gaseous BCl2(iPr-amd), name: dichloro(N,N'-diisopropylacetamidinato)borane by ωB97X-D3(BJ) -> stockholder (Hirshfeld) charge on B 0.12 e, Hirshfeld (stockholder) charge of each Cl atom -0.17 e, stockholder (Hirshfeld) charge of the N,N'-diisopropylacetamidinato ligand 0.22 e
gaseous BH(tBu)2, name: bis(tert-butyl)borane by ωB97X-D3(BJ) -> stockholder (Hirshfeld) charge on B 0.15 e, net Hirshfeld charge on the single-atom hydrogen ligand of the central boron -0.07 e, Hirshfeld charge on each tert-butyl ligand -0.04 e
gaseous BMe3(thf), name: trimethyl(tetrahydrofuran)boron by ωB97X-D3(BJ) -> stockholder (Hirshfeld) charge on B 0.09 e, Hirshfeld fragment charge per coordinated methyl group -0.14 e, net Hirshfeld charge of the tetrahydrofuran ligand 0.33 e
gaseous BMe3(OMe2)⁺, doublet, cation of: (dimethyl ether)trimethylboron by ωB97X-D3(BJ) -> stockholder (Hirshfeld) charge on B 0.20 e, least positive q<sub>Hirshfeld</sub> on one Me ligand 0.01 e, Hirshfeld charge per methyl ligand (most positive value) 0.23 e, Hirshfeld charge on the dimethyl ether ligand 0.57 e, Hirshfeld atomic spin population of boron 0.12, lowest spin population on any one methyl ligand from Hirshfeld analysis 0.06